LDA predicts that Y6Al2C (Fm-3m) has a density of states N(E) averaged over approximately EF ± 0.2 eV of 0.669 states/eV per atom. r2SCAN predicts that MgCdZnSe3 (11-20) (P3m1) (10.4 Å thick) has a calculated direct band gap of 2.272 eV. rev-vdW-DF2 gives a neutral Se-on-Mo antisite (next to 4 Se and 2 Te) in WMo3Se7Te (Pm) (24-atom cell, from the pure elements) (remark: doubtful: it includes the strain energy of another functional's geometry) a defect formation energy of 4.29 eV. vdW-DF2 gives Ca3MgB16 (Pm) a cell volume per atom of 9.8 Å3/atom. optB86b-vdW predicts that a (100) film of Ti2WB2 (about 9 Å thick (on the ordered crystal's own axes), with Zr for the outermost Ti) has a workfunction of 3.63 eV. PBEsol predicts that a neutral copper antisite on the ruthenium site in RuCuCo2Al4 (I4/mmm) (32 atoms/cell) has a density of states N(E) averaged over approximately EF ± 0.4 eV of 0.414 states/eV per atom. WC gives a neutral indium monovacancy (site 1 of 2) in CsTlIn2I4 (P2/m) (32 atoms/cell) (remark: doubtful: the moment doesn't fit the electron count, so bands are partly filled on this k-mesh) a calculated largest energy gap near the Fermi level of 2.008 eV and a calculated ε(lowest unoccupied) − ε(highest occupied) of 0.000 eV. PBEsol predicts that ordered In0.5Al0.5As0.5Sb0.5 (R3m) has an E_form of -0.14 eV per atom. PBEsol predicts that a neutral silver antisite on the aluminum site (site 3 of 4) in AgAl7 (P4/mmm) (32 atoms/cell) has a density of states N(E) averaged over approximately EF ± 0.4 eV of 0.374 states/eV per atom. rVV10 gives ZrGeSSe3 (Cmc21) an E_form of -0.82 eV per atom. AM05 gives CsY2Br7 (Cmmm) a cell volume per atom of 36.0 Å3/atom. PBEsol gives Cu substituting for Pd (next to 8 Pd and 4 W) in WPd7 (I4/mmm) (7.14% Cu) a density of states N(E) averaged over approximately EF ± 0.4 eV of 0.852 states/eV per atom.